{"compound": "a-InGaO (In:Ga = 1:2)", "system": "O atom (bonded to 1 In and 2 Ga; 2.75 Å from the defect) at interstitial H (charge +1; as a hydroxyl; nearest metals Ga at 2.4 Å, In at 2.6 Å, In at 2.7 Å, In at 3.0 Å and Ga at 3.1 Å)", "method": "r2SCAN", "remark": "such values missed their lab check; a learned potential made the glass", "C_Q (e²qQ/h) of ¹⁷O [MHz]": 6.30, "asymmetry parameter of the nuclear quadrupole interaction": 0.11}
{"compound": "a-GaZnO (Ga:Zn = 1:2)", "system": "O atom (bonded to 1 Ga and 2 Zn at 1.87 to 2.06 Å), defect-free quenched configuration #7", "method": "LAK on r2SCAN geometries", "remark": "such values missed their lab check; a learned potential made the glass", "C_Q (e²qQ/h) of ¹⁷O [MHz]": -2.91}
{"compound": "non-crystalline InGaZnO4", "system": "O atom (bonded to 2 In and 2 Zn; 2.81 Å from the defect) at an O vacancy with one H 3.4 Å away (charge -1; as H on metal; the missing O was bonded to 3 In and 1 Ga; the metals nearest to the vacant site are Ga at 1.5 Å, Zn at 1.9 Å, Ga at 2.2 Å, Zn at 3.2 Å and Ga at 3.3 Å)", "method": "LAK on r2SCAN geometries", "remark": "such values missed their lab check; a learned potential made the glass; metals trap two of the electrons, and in HSE06 such forms are almost never as stable as charge +1", "C_Q (e²qQ/h) of ¹⁷O [MHz]": 3.65}
{"compound": "a-InZnO (In:Zn = 1:2)", "system": "O atom (bonded to 2 In and 2 Zn; 3.65 Å from the defect) at interstitial H (charge -1; as a hydroxyl; nearest metals Zn at 2.4 Å, Zn at 2.5 Å, In at 2.9 Å, Zn at 3.0 Å and In at 3.1 Å)", "method": "r2SCAN", "remark": "such values missed their lab check; a learned potential made the glass; it may ionize in a larger cell; metals trap two of the electrons, and in HSE06 such forms are almost never as stable as charge +1; includes a lasting rearrangement of the glass", "C_Q (e²qQ/h) of ¹⁷O [MHz]": -4.10, "asymmetry parameter of the nuclear quadrupole interaction": 0.60}